First-principles data

| Crystal | Symmetry | Case | Method | m<sub>loc</sub>(P), q = 0, PAW-sphere projection [μB] |
|---|---|---|---|---|
| Zn<sub>7</sub>MgSe<sub>8</sub> | F-43m, #216 | P<sub>Mg</sub>, ordered phase of the alloy | r2SCAN meta-GGA | 0.33 |